Computed values

1. MgNi2F6 (P-31m): r2SCAN+U (remark: not an altermagnet) spin polarisation of a current along its best direction 0.00 %, largest altermagnetic splitting 0.00 eV, mean altermagnetic splitting 0.000 eV
2. spiroffite-type Co2Te3O8: r2SCAN+U (remark: not an altermagnet) spin polarisation of a current along its best direction 0.00 %, largest altermagnetic splitting 0.00 eV, mean altermagnetic splitting 0.000 eV
3. K2LiMnH6 (P-3m1): r2SCAN (remark: not an altermagnet) spin polarisation of a current along its best direction 0.00 %, largest altermagnetic splitting 0.00 eV, mean altermagnetic splitting 0.000 eV
4. Cr8O21 (P-1): r2SCAN+U (remark: not an altermagnet) spin polarisation of a current along its best direction 0.00 %, largest altermagnetic splitting 0.00 eV, mean altermagnetic splitting 0.000 eV
5. WCo7 (P-6m2): r2SCAN (remark: not an altermagnet) spin polarisation of a current along its best direction 0.00 %, largest altermagnetic splitting 0.00 eV, mean altermagnetic splitting 0.000 eV
6. farringtonite-type Co3(PO4)2 (P21/c): r2SCAN+U+rVV10 (remark: not an altermagnet) spin polarisation of a current along its best direction 0.00 %, largest altermagnetic splitting 0.00 eV, mean altermagnetic splitting 0.000 eV
7. Fe2MnAl (I4/mmm): r2SCAN (remark: not an altermagnet) spin polarisation of a current along its best direction 0.00 %, largest altermagnetic splitting 0.00 eV, mean altermagnetic splitting 0.000 eV
8. La2MnH6 (Fm-3m): r2SCAN (remark: not an altermagnet) spin polarisation of a current along its best direction 0.00 %, largest altermagnetic splitting 0.00 eV, mean altermagnetic splitting 0.000 eV
9. Gd5Y3O12 (I212121): r2SCAN (remark: not an altermagnet) spin polarisation of a current along its best direction 0.00 %, largest altermagnetic splitting 0.00 eV, mean altermagnetic splitting 0.000 eV
10. Gd3Ni6Ga2 (Im-3m): r2SCAN (remark: not an altermagnet) spin polarisation of a current along its best direction 0.00 %, largest altermagnetic splitting 0.00 eV, mean altermagnetic splitting 0.000 eV
11. Fe5Ni7 (C2/m): r2SCAN (remark: not an altermagnet) spin polarisation of a current along its best direction 0.00 %, largest altermagnetic splitting 0.00 eV, mean altermagnetic splitting 0.000 eV
12. Cu2Mg(PO4)2 (P1): r2SCAN+U (remark: not an altermagnet) spin polarisation of a current along its best direction 0.00 %, largest altermagnetic splitting 0.00 eV, mean altermagnetic splitting 0.000 eV
13. TlNiP3O9 (R3): r2SCAN+U (remark: not an altermagnet) spin polarisation of a current along its best direction 0.00 %, largest altermagnetic splitting 0.00 eV, mean altermagnetic splitting 0.000 eV
14. beta'-Mo9O26: r2SCAN+U (remark: not an altermagnet) spin polarisation of a current along its best direction 0.00 %, largest altermagnetic splitting 0.00 eV, mean altermagnetic splitting 0.000 eV
15. RbYMnWO6 (P2_1): r2SCAN (remark: not an altermagnet) spin polarisation of a current along its best direction 0.00 %, largest altermagnetic splitting 0.00 eV, mean altermagnetic splitting 0.000 eV
16. triclinic Sr2V2O7: r2SCAN+U (remark: not an altermagnet) spin polarisation of a current along its best direction 0.00 %, largest altermagnetic splitting 0.00 eV, mean altermagnetic splitting 0.000 eV
17. MnRh2O4 (Fd-3m): r2SCAN (remark: not an altermagnet) spin polarisation of a current along its best direction 0.00 %, largest altermagnetic splitting 0.00 eV, mean altermagnetic splitting 0.000 eV
18. SnV2O7 (Pa-3): r2SCAN (remark: not an altermagnet) spin polarisation of a current along its best direction 0.00 %, largest altermagnetic splitting 0.00 eV, mean altermagnetic splitting 0.000 eV
19. wolframite NiWO4: r2SCAN+U (remark: not an altermagnet) spin polarisation of a current along its best direction 0.00 %, largest altermagnetic splitting 0.00 eV, mean altermagnetic splitting 0.000 eV
20. LaMg2Ni9 (R-3m): r2SCAN (remark: not an altermagnet) spin polarisation of a current along its best direction 0.00 %, largest altermagnetic splitting 0.00 eV, mean altermagnetic splitting 0.000 eV
21. V4SiSe4S4 (F-43m): r2SCAN (remark: not an altermagnet) spin polarisation of a current along its best direction 0.00 %, largest altermagnetic splitting 0.00 eV, mean altermagnetic splitting 0.000 eV
22. L12 Fe3Ge: r2SCAN (remark: not an altermagnet) spin polarisation of a current along its best direction 0.00 %, largest altermagnetic splitting 0.00 eV, mean altermagnetic splitting 0.000 eV
23. FeNi4Zn3 (P4/mmm): r2SCAN (remark: not an altermagnet) spin polarisation of a current along its best direction 0.00 %, largest altermagnetic splitting 0.00 eV, mean altermagnetic splitting 0.000 eV
24. RbNiCoF6 (Imma): r2SCAN+U (remark: not an altermagnet) spin polarisation of a current along its best direction 0.00 %, largest altermagnetic splitting 0.00 eV, mean altermagnetic splitting 0.000 eV